DFT results

Compound	Space group	Theory	Result
BaAu4Al	C2/m	r2SCAN	calculated VBM–CBM gap 0.0 eV
trigonal CaHfIrO$_6$	P-31c	r2SCAN	valence-band separation E$_{v1}$ − E$_{v2}$ within the VBM spin channel 0.00 eV
triclinic Cs$_2$Cu$_2$Sb$_2$Se$_5$	P-1	r2SCAN+rVV10 shifted to the HSE06 gap	calculated absorption onset energy minus bandgap 0.35 eV; direct absorption onset at α = 10 μm⁻¹ 2.37 eV; 589 nm absorption coefficient due to k-conserving transitions 2.2 per μm; ideal solar cell efficiency for a 0.5 μm thick absorber with direct absorption only 21.8 %
TaTe4I	P-1	r2SCAN shifted to the HSE06 gap + spin-orbit coupling	calculated absorption onset energy minus bandgap 0.09 eV; direct absorption onset at α = 10 μm⁻¹ 0.90 eV; 589 nm absorption coefficient due to k-conserving transitions 34 per μm; ideal solar cell efficiency for a 0.5 μm thick absorber with direct absorption only 18.1 %